Simulation summary

Calculations on Cu substituting for Si at the Σ7 (321)[-111] symmetric tilt grain boundary in diamond-cubic Si (charge 0e, solute coverage 1/1.66 nm⁻²) with DFT (PBEsol) (remark: not checked against measurements) yield a lowest segregation energy, referenced to a substitutional site in bulk Si (negative values favour segregation) of -1.18 eV.